Calculated properties

Within PBEsol on rescaled r²SCAN geometries, a free-standing 1.1 nm thick (100) film of CuAl2 (I4/mcm) (11 atomic layers, both faces Al-terminated and cut 1.09 Å above the next Al layer, with 3.5 Cl atoms/nm² adsorbed in an ordered layer on the top face) (remark: not checked against measurements; partly reconstructed from the ideal cut) is found to have an adsorption energy per Cl atom (against ½ Cl2, negative if bound, without zero-point energy) of -2.39 eV. Within r2SCAN meta-GGA, Hf1 N1 (#225) (under (111)[11-2] shear, all other stress components relaxed) (remark: past the first instability in r2SCAN) is found to have a volume change (at 28% shear strain) of 6.5 %, a volume change (at 31.5% shear strain) of 8.1 %, a volume change (at 35% shear strain) of 9.9 %, a volume change (at 38.5% shear strain) of 12.1 %, a volume change (at 42% shear strain) of 14.5 % and a volume change (at 45.5% shear strain) of 17.3 %. Within r²SCAN on r²SCAN+rVV10 geometries, the reaction Al-O + HBr → Al-Br + H-O of one molecule with one Al-O bond in Al₂SiO₅ glass (one 2.09 Å bond, chosen for its low-lying saddle point, between the attacked Al (bonded to 5 O) and the leaving O (bonded to 1 Si and 2 Al, at 92° and 132° to the bond)) (remark: barely checked against measurements; a learned potential made the glass; probably about 0.2 eV too low, to judge by coupled cluster on molecules; the search is unsure in glasses with a metal) is found to have a transition-state energy (relative to the free gas and the empty glass) of 0.50 eV and an activation barrier (from the molecule's lowest state beside the bond) of 0.74 eV. monoclinic β-Ga₂O₃ (C2/m) with 4.17% of the Ga atoms replaced by Ta (1.6×10²¹ cm⁻³) (dopants: neutral and periodic, site neighbors: 6 O, lattice: undoped r2SCAN, site symmetry: m, SOC: off) was studied in HSE06 on r²SCAN geometries (remark: not checked against measurements), where its Fermi level above the conduction band edge (undoped host with as many electrons in rigid bands) equals 1.371 eV and its density of states at the Fermi level (undoped host with as many electrons in rigid bands) equals 2.2e+21 per eV per cm³. the gas-phase dissociative ionization e⁻ + HfH(NMe2)3 → HfH(NMe2)2 + NMe2⁺ (rearranged) + 2 e⁻ was studied in PBE0-D3(BJ)//ωB97X-D3(BJ) (remark: not checked against measurements), where its thermochemical threshold energy at 0 K equals 10.00 eV. a free-standing (201) film of 12 cation layers cut from antipolar orthorhombic (Pbca) ZrO2 (indexed on a 10.1 × 5.3 × 5.1 Å cell, bare) was studied in r²SCAN+rVV10 (remark: this method missed its lab check), where its change from the bulk in the spacing between cation layers 1 and 2 (counted from the surface, mean of both faces) equals -5.0 %, its change from the bulk in the spacing between cation layers 2 and 3 (counted from the surface, mean of both faces) equals -0.5 %, its change from the bulk in the spacing between cation layers 3 and 4 (counted from the surface, mean of both faces) equals 0.8 %, its change from the bulk in the spacing between cation layers 4 and 5 (counted from the surface, mean of both faces) equals -0.6 %, its change from the bulk in the spacing between cation layers 5 and 6 (counted from the surface, mean of both faces) equals -0.2 % and its change from the bulk in the spacing between cation layers 6 and 7 (counted from the surface, mean of both faces) equals 0.1 %. Within LDA on r²SCAN+rVV10 geometries, the TiN/o-Hf₀.₅Zr₀.₅O₂/TiN stack in short circuit ((001)-oriented Pca2_1 film, Ti-terminated (111) electrodes) (8 cation planes thick, ordered alloy, rock-salt TiN strained to fit the film, single domain, polarization counted from cubic fluorite, with Si in place of all the outermost cations at its top interface, polarized toward the top interface) (remark: not checked against measurements; an interface reacted; the reference film became distorted at an interface) is found to have a shift of the top interface's electron barrier from the stoichiometric interface's of 0.00 eV. Within ωB97M-V/C-PCM//B3LYP-D4, aqueous hydrolysis of the silicon–nitrogen bond by H2O in silicon nitride modeled as the Si(NHSiH₃)(NH₂)₂-NHSiH₃ cluster (microsolvated by 3 additional waters, in pure water, associative channel) (remark: this method missed its lab check) is found to have a Gibbs energy of the third intermediate relative to the separated reactants (adduct, 25 °C) of 55.6 kJ/mol. Within HSE06-D3(BJ)//r²SCAN+rVV10 with a ωB97M-V cluster correction, the reaction N-H* + Mg(EtCp)2 → N-Mg(EtCp)* + EtCpH (first ligand exchange) on β-phase Si₃N₄(0001) at coverages of 6.0 NH₂ nm⁻² and 6.0 NH nm⁻² (cell area 1.50 nm²) (remark: not checked against measurements) is found to have a reaction energy (from the separated reactants to the separated products) of -0.11 eV and a reaction energy (from the separated reactants to the adsorbed products, before desorption) of -0.06 eV. Within ωB97M-V/C-PCM//B3LYP-D4 with no outer waters, the aqueous equilibrium [Fe(C3H4N2)(H2O)5]²⁺ + C3H4N2 ⇌ [Fe(C3H4N2)2(H2O)4]²⁺ + H2O (ligand, in any protonation state: pyrazole) (remark: the same calculation in ωB97M-V/SMD missed its lab check) is found to have a log10 of the binding constant at 25 °C of 0.2. Within harmonic transition-state theory on RPBE//rev-vdW-DF2, the reaction (CH3)2NNH2* → CH3N(CH2)NH2* + H* on Mo(110) precovered with 2.9 (CH3)3CN per nm² (1.75 nm² cell) (remark: any barrier to entering the layer is left out; may be too fast, as any rise to the separated fragments isn't counted) is found to have a log10 of the reaction probability per collision from the gas (300 °C, if the layer doesn't block it) of -22.7. An O atom (bonded to 2 In, 1 Ga and 1 Zn; 3.94 Å from the defect) at an O vacancy holding one H (charge -1; as H on metal; the missing O was bonded to 1 Ga and 2 Zn; nearest metals Zn at 1.4 Å, Ga at 1.8 Å, Zn at 2.0 Å, Zn at 3.4 Å and In at 3.6 Å) in amorphous In-Ga-Zn oxide (In:Ga:Zn = 1:1:4) was studied in LAK on r²SCAN geometries (remark: such values missed their lab check; a learned potential made the glass; it may ionize in a larger cell; metals trap two of the electrons, and in HSE06 such forms are almost never as stable as charge +1), where its quadrupole coupling C_Q of ¹⁷O equals 3.43 MHz. An O atom (bonded to 1 H at 0.99 Å and 3 Hf at 2.23 to 2.66 Å; bonded to the added H; 2.8 Å into the amorphous HfO2 from the electrode's outer plane) at H on O's site (1.9 Å into the amorphous HfO2 from the electrode's outer plane) in a stack of amorphous HfO2 between Pt(111) electrodes was studied in r²SCAN ΔSCF (remark: atoms' shifts narrowly missed their lab check; one small model of the interface; the stack has a lower, rebuilt form; includes a wider rearrangement of the stack; atoms move off their sites), where its core-level O 1s binding-energy shift (relative to the same atom without the defect) equals 1.27 eV. the reaction Rh(acac)(cod)* → Rh(acac)* + cod* on Rh(211) precovered with 11.2 H per nm² (1.78 nm² cell, acac: acetylacetonate, cod: 1,5-cyclooctadiene) was studied in RPBE//rev-vdW-DF2 (remark: a lower path may have been missed; only an estimate, as no saddle converged; the reactant is unbound in this method, so this means little), where its activation barrier from the adsorbed reactant equals 0.52 eV. A Cl-on-O substitution in cubic Y₂O₃ (#206) (net magnetization 0 μB (q = +1), 1 μB (q = 0)) was studied in DD-r²SCAN + one-dimensional multiphonon theory with HSE06 coupling (remark: from an extrapolated curve; near or past the s-wave limit, so it only shows fast capture; such values missed their lab check badly, and real capture can be far faster), where its direct multiphonon capture cross-section at 300 K (electron capture at charge +1) equals 8.7e-13 cm². cleavage of hydrogen from surface-bound CH₂C, with CHC and H both staying adsorbed, on NiAl(100) terminated by aluminum was studied in optB88-vdW//rev-vdW-DF2 (remark: not checked against measurements), where its reaction energy (each species adsorbed separately) equals -0.11 eV. Zn_4/θ-TaN(0001):NH (1 ML, on the next N sites) (minimum-energy configuration found, non-reacted with the surface) was studied in DFT (PBEsol) (remark: the same calculation in r2SCAN+rVV10 missed its lab check; a larger cell may hold a lower, longer shape; an idealized termination), where its binding energy per atom against isolated adatoms (positive if bound) equals 0.39 eV, its energy per atom relative to the bulk metal equals 1.06 eV and its binding energy per atom against free atoms (positive if bound) equals 0.52 eV. Mn on B's site in ZrB2 (P6/mmm) was studied in RPBE on r²SCAN geometries (remark: not checked against measurements; may not be converged with the cell's size), where its solution energy (against bulk Mn and bulk B) equals 4.66 eV. Within r²SCAN on HSE06 geometries, a Tc-on-Si substitution in 4H-SiC (#186) (4H polytype, charge 0, spin 1/2, on the quasi-cubic site of Si, about C1 symmetry, nucleus: C with 3 Si at 1.87 to 1.88 Å and 1 Tc at 2.04 Å, 2.04 Å from the atom with the most spin) (remark: in a test radical the isotropic part was over 25% off the all-electron value) is found to have an isotropic ¹³C hyperfine coupling a of -9.14 MHz and an axial ¹³C hyperfine coupling b (A∥ = a + 2b) of 1.81 MHz. the dissociation of adsorbed CH₃CH₂OH into adsorbed CH₂CH₂OH and H on Ir(111) with 1.9 preadsorbed Cp ligands per nm² (supercell area of 1.61 nm²) was studied in rev-vdW-DF2 (remark: not checked against measurements; the layer has a lower arrangement that the search missed), where its reaction energy (each species adsorbed separately) equals -0.15 eV. An In atom (bonded to 6 O; to 5 O without the defect; 2.63 Å from the defect) at interstitial H (charge +1; as a hydroxyl; nearest metals In at 2.6 Å, In at 2.6 Å, In at 2.6 Å, In at 2.7 Å and Zn at 2.8 Å) in indium zinc oxide (amorphous, 2 In per 1 Zn) was studied in HSE06 on r²SCAN geometries (remark: such values missed their lab check, which had only other elements; a learned potential made the glass; includes a lasting rearrangement of the glass), where its quadrupole coupling C_Q of ¹¹⁵In equals 117 MHz. N-on-O substitutional defect near the amorphous HfO₂/amorphous InGa₃Zn₂O₈ heterointerface (distance to interface 1 = 1.1 Å, in a-HfO₂, Hf coordination number 3) was studied in HSE06 hybrid DFT (remark: one site in one model), where its net spin moment (charge state +1) equals 0.00 μB, its length of the N atom's shortest bond, to O (charge state +1) equals 1.524 Å and its intrinsic atomic orbital (IAO) charge of the N atom (charge state +1) equals -0.69 e. Within transition-state theory on r²SCAN+rVV10, one CO molecule in amorphous TiSi2O6 (remark: not checked against measurements; a learned potential made the glass; uncertain by an order of magnitude or more; a real film may be far more permeable) is found to have a log10 of the permeability in mol/(m s Pa) (dilute gas, 25 °C, median over 5 cells) of -32.3, a log10 of the permeability in mol/(m s Pa) (dilute gas, 200 °C, median over 5 cells) of -26.2, a log10 of the permeability in mol/(m s Pa) (dilute gas, 400 °C, median over 5 cells) of -23.0 and a log10 of the permeability in mol/(m s Pa) (dilute gas, 900 °C, median over 5 cells) of -19.7. Within HSE06 hybrid DFT, the Mg–Hf complex (Mg_Al–Hf_Al) in theta-Al₂O₃ (S = 1/2 center of charge -1 and roughly C1 symmetry, on one Al site coordinated by 6 O at 1.93 Å on average and another by 6 O at 1.93 Å on average) is found to have a net spin on all the Al atoms of 0.23 electrons, a net spin on all the Hf atoms of 0.42 electrons, a net spin on all the Mg atoms of 0.00 electrons and a net spin on all the O atoms of 0.36 electrons. C diffusing interstitially in Al1 N2 Ti1 (#141) (kick-out ground state C_N, highest-energy saddle point of three-dimensional diffusion, nearest neighbours of C: 2 N, 1 Al, 1 Ti) was studied in r2SCAN meta-GGA, where its vibrational energy ħω of C in the fixed host (lower of two modes across the path) equals 61 meV and its vibrational energy ħω of C in the fixed host (higher of two modes across the path) equals 141 meV. the N/Ru(10-11) adlayer (N at a coverage of 4.5 × 10¹⁸ atoms m⁻²) was studied in r²SCAN+rVV10 on rescaled rev-vdW-DF2 geometries (remark: the same calculation in rev-vdW-DF2 missed its lab check on pure metals), where its mean adsorption energy per N atom (N taken from gaseous NH3 minus 3/2 H2, negative if exothermic) equals -0.10 eV. A Ni-on-Si substitution in zinc-blende Si₀.₅Ge₀.₅ (an ordered alloy, charge +1, spin 1/2, about C3v symmetry, nucleus: Ge with 1 Ni at 2.34 Å and 3 Si at 2.39 to 2.43 Å, 2.34 Å from the atom with the most spin, mean of 3 alike) was studied in r²SCAN on HSE06 geometries (remark: sensitive to the k-mesh; rough, as it's sensitive to the k-mesh; the isotropic part lacks core polarization), where its isotropic ⁷³Ge hyperfine coupling a equals -7.28 MHz and its axial ⁷³Ge hyperfine coupling b (A∥ = a + 2b) equals -1.23 MHz. Within RPBE-D3//r²SCAN+rVV10, Si(OEt)4 adsorbed on fluorinated rutile SnO2(110), with 4.7 terminal F and 4.7 bridging F per nm² (coverage 0.78 per nm², intact) (remark: not checked against measurements; the gap nearly closes, so it's sensitive to the cell and method; depends on the slab's thickness) is found to have an adsorption energy (negative if bound) of -0.86 eV. phosphorus impurity at the CSL Σ9 (114)[1-10] symmetric tilt boundary in fcc copper (Cu substitutional site, 0.6 Å off the boundary plane, 1 solute/1.08 nm²) was studied in r2SCAN meta-GGA (remark: this method missed its lab check), where its segregation energy from a substitutional site in bulk Cu (negative if bound) equals -0.38 eV. The Ta–In complex (Ta_Hf–In_Hf) in monoclinic HfO₂ (charge +1, spin 1/2, about C1 symmetry, nucleus: In with 7 O at 2.11 to 2.37 Å, part of the defect, 2.2 Å from the atom with the most spin) was studied in PBEsol on HSE06 geometries, where its quadrupole coupling eQVzz/h of ¹¹⁵In equals 92.4 MHz and its net spin on the atom (in its Voronoi cell) equals -0.003 electrons. C_Si near the 4H-SiC(11-20)/SiO₂ interface (at a depth of 0.6 Å in amorphous SiO₂ from interface 2, with 1 C and 3 O nearest neighbors) was studied in r2SCAN meta-GGA (remark: one site in one model; involves a charge that breaks a bond of the interface's own; its depth differs with its charge; the same calculation in HSE06 missed its lab check), where its transition level above valence band of 4H-SiC (-1/-2) equals 2.46 eV. Cl at a vacancy of Nb near Nb on Al's site in Al1 Nb3 (#223) was studied in r2SCAN meta-GGA (remark: the lattice has imaginary phonons in one or more functionals; may depend on the cell's size), where its distance from the Cl defect atom to the nearest Nb site of the perfect lattice equals 0.83 Å.